Calculated properties

HISS predicts that the (010) surface of Zn2SeTe (Cm) (6.2 Å film) (remark: doubtful: it includes the strain energy of another functional's geometry) has a surface energy of 0.37 J/m^2.
LDA predicts that a (001) slab of orthorhombic AgAsS (Pnma) (d_slab = 14.8 Å) (remark: doubtful: it includes the strain energy of another functional's geometry) has a surface energy of 0.90 J/m^2.
BEEF-vdW predicts that a (100) slab of tetragonal KNa2VSe4 (I-42m) (d_slab = 7.5 Å) (remark: doubtful: it includes the strain energy of another functional's geometry) has a surface energy of 0.21 J/m^2.
HSE06 predicts that the (001) surface of NaVF4 (P21/c) (11.0 Å film) has a surface energy of 0.49 J/m^2.
HISS predicts that a (11-20) slab of trigonal CsKCd2Sb2 (P-3m1) (d_slab = 4.8 Å) (remark: doubtful: it includes the strain energy of another functional's geometry) has a surface energy of 0.32 J/m^2.
PBEsol gives a (001) slab of tetragonal Y4Ge2N (I4/mmm) (d_slab = 15.1 Å) a surface energy of 0.87 J/m^2.
PBEsol predicts that a (101) slab of tetragonal Ba5CaMg4 (P4/mmm) (d_slab = 12.7 Å) has a surface energy of 0.53 J/m^2.
HSE06 gives the (010) surface of Sc4HfN5 (Immm) (6.7 Å film) (remark: doubtful: it includes the strain energy of another functional's geometry) a surface energy of 1.48 J/m^2.